Computed values

GGA-PBE run on CoCrO4 [Pnma] finished: calculated E_gap = 0.00 eV
PBE+U run on KNiSi2O6 [C2/c] finished: net magnetization = 0.10 μB/atom
GGA-PBEsol run on Ti2MgS4 [Fd-3m], at 9 GPa finished: cell volume per atom = 17.4 Å³/atom
revTPSS run on CoPt3Si4 [I4mm] (remark: doubtful: it includes the strain energy of another functional's geometry) finished: formation enthalpy = -0.61 eV/atom